monoclinic ZrO<sub>2</sub>, Ti incorporated on the Zr sublattice, charge +1, spin 1/2, about C1 symmetry, nucleus: Zr with 7 O at 2.04 to 2.26 Å, 2.26 Å from the atom with the most spin / DD-PBE0 on HSE06 geometries (remark: hardly checked against measurements for such a metal; a lower, rearranged state exists; the isotropic part lacks core polarization) / Zr-91 spin-dipolar hyperfine constant A<sub>dip</sub> (A∥ = A<sub>iso</sub> + 2A_dip) 0.45 MHz
ordered Hf<sub>0.5</sub>Zr<sub>0.5</sub>O<sub>2</sub> (Pc), H-O pair (H<sub>i</sub>–O<sub>i</sub>), polar orthorhombic phase, Hf and Zr in alternate (001) planes, charge 0, spin 1/2, about C1 symmetry, nucleus: Zr with 7 O at 2.10 to 2.24 Å, 3.6 Å from the atom with the most spin / HSE06 hybrid DFT (remark: this charge is never the stable one; the isotropic part lacks core polarization) / Zr-91 spin-dipolar hyperfine constant A<sub>dip</sub> (A∥ = A<sub>iso</sub> + 2A_dip) -0.92 MHz